First-principles data

Within r2SCAN, the (10-1) surface of CuV2O6 (P-1) is found to have a VBM depth below vacuum of 7.4 eV.
The (0001) surface of GeSb2Se4 (R-3m) was studied in r2SCAN+rVV10, where its surface energy equals 0.2 J m-2.
Within r2SCAN+rVV10, BaSeF6 (R-3m) is found to have a ρ_calc of 4.70 g/cc, an energy above the lowest-energy combination of other phases of 40 meV atom⁻¹ and a cohesion energy of 4.00 eV/atom.
CaCu3Sn4O12 (Im-3) was studied in r2SCAN+U, where its bulk modulus B equals 202 GPa.